Calculated properties

Task: estimate the PBEsol result for a neutral Pt vacancy in Pt2NiGe4 (R-3m) (28-atom cell, from the pure elements).
Answer: defect formation enthalpy ΔHf 1.70 eV

Q: What does HSE06 give for In5Al3As8 (Pm)?
A: The theoretical largest gap near EF is 1.149 eV and the theoretical highest occupied to lowest unoccupied eigenvalue gap is 1.149 eV.

Q: What does HSE03 give for As₂ClFMg₂O₈Pb₂ (#5)?
A: The theoretical E_gap is 4.23 eV.

Task: estimate the HSE06 result for CsInBr3 (P-1).
Answer: theoretical largest gap near EF 3.686 eV and theoretical highest occupied to lowest unoccupied eigenvalue gap 3.686 eV

Task: estimate the HSE12 result for AsPRh (#4) (remark: doubtful).
Answer: electron effective mass m* 0.71 m_e

Task: estimate the HSE06 result for the (001) surface plane of B₂IrLa₂N₂Rh (#115) (7.5 Å thin film).
Answer: theoretical E_gap 0.00 eV

Task: estimate the HSE06 result for a slab model of the (101) surface of Si₂Ti₂W (~11 Å thick, indexed on the ordered crystal's axes, outermost Ti replaced by Nb).
Answer: theoretical E_gap 0.00 eV

Task: estimate the LAK result for F₆TcTl₂ (#164) (remark: doubtful: the average over energy may be far from the value at the Fermi level itself, and can even change the other way).
Answer: N(E) within ~0.4 eV of EF 0.927 states/eV per atom

Task: estimate the PBEsol result for InNiTiZn (#216).
Answer: N(E) within ~0.2 eV of EF 0.527 states/eV per atom and Fermi velocity averaged over the Fermi surface 3.843 10⁵ m/s

Q: What does PET-OMat-S (machine-learned potential) give for neutral antisite Ag on the Ga sublattice (4-fold site) in AgAu₄Ga₃Sr₂ (#21) (30-atom cell, chemical potentials of the pure elements)?
A: The defect formation enthalpy ΔHf is 0.19 eV.

Q: What does r2SCAN+rVV10 give for At₂Cd (#12)?
A: The lattice parameter a is 7.536 Å, the b is 4.353 Å, the lattice parameter c is 14.36 Å, the ρ is 7.621 g/cm³, the mean NN distance is 3.083 Å and the average nearest-neighbor distance around Cd (CN = 6) is 3.084 Å.

Task: estimate the r2SCAN result for GaNiSc₂ (#123).
Answer: V/N 17.1 A^3/atom

Task: estimate the HSE06 result for neutral antisite Ru on the Cu sublattice in Al₂CuPtRu₂ (#65) (24-atom cell, chemical potentials of the pure elements) (remark: doubtful: it includes the strain energy of another functional's geometry).
Answer: defect formation enthalpy ΔHf 0.22 eV

Task: estimate the HSE06 result for AlAs₈Ga₇ (#156).
Answer: theoretical largest gap near EF 1.447 eV and theoretical highest occupied to lowest unoccupied eigenvalue gap 1.447 eV

Q: What does r2SCAN give for Pb₇STe₆ (#12)?
A: The lattice parameter a is 7.903 Å, the b is 4.564 Å and the lattice parameter c is 26.19 Å.

Task: estimate the PBEsol result for the (112̄0) surface plane of C₂SeTeZr₄ (#187) (8.7 Å thin film).
Answer: N(E) within ~0.2 eV of EF 0.538 states/eV per atom

Q: What does r2SCAN give for β-GaN?
A: The lattice parameter a is 4.506 Å.
In the lab, it shows a = 4.5 Å (zincblende, 298 K).

Task: estimate the MACE-MPA-0 (machine-learned potential) result for Eu₂Ir₃Pt (#166).
Answer: shear modulus (VRH average) 60.31 GPa, polycrystalline Young's modulus (Hill) 161.1 GPa, highest Γ-point phonon frequency of the simulation cell 182.6 cm^-1, mixing energy relative to EuPt₂ and EuIr₂ in the Fd3̄m structure 23.79 meV per atom, Hill-averaged Poisson ratio 0.336 and isotropic aggregate VP 3.936 km/s

Q: What does HSE06 give for a neutral vacancy on the Al sublattice in AlHfPt (#190) (36-site supercell)?
A: The N(E) within ~0.4 eV of EF is 0.355 states/eV per atom.

Q: What does optB88-vdW give for a neutral vacancy on the Hf sublattice (site 1 of 4) in Hf₄S₉TeZr (#156) (45-site supercell)?
A: The N(E) within ~0.4 eV of EF is 0.079 states/eV per atom.

Q: What does HSE06 give for a Be dopant on a Si site (site 4 of 8) in 24R-CSi (#160) (12.5% Be doping)?
A: The theoretical highest occupied to lowest unoccupied eigenvalue gap is 0.000 eV.

Task: estimate the HSE06 result for the (101̄1) surface plane of BaGa₃ (#194) (14.5 Å thin film).
Answer: N(E) within ~0.2 eV of EF 0.487 states/eV per atom

Task: estimate the SCAN+rVV10 result for AlAuHf (#194) (remark: doubtful: it includes the strain energy of another functional's geometry).
Answer: ΔEf -0.77 eV/atom

Task: estimate the rVV10 result for a Bi dopant on a Sb site (3-fold site) in Sb₄Te₇Y (#164) (site fraction 1/12).
Answer: N(E) within ~0.4 eV of EF 0.432 states/eV per atom